Computed values

| Crystal | Case | Method | Formation energy [eV] |
|---|---|---|---|
| wurtzite boron monophosphide | neutral antisite B on the P sublattice, 36-atom cell, B-rich growth conditions | DFT (LDA) | 2.33 |